A two-dimensional structure of MoSeTe (R3m) (1-layer slab) was studied in r2SCAN+D3(BJ), where its electron band mass equals 0.58 m0.

MgGeO3 (C2/m) was studied in mBJ, where its electron band mass equals 0.45 m0.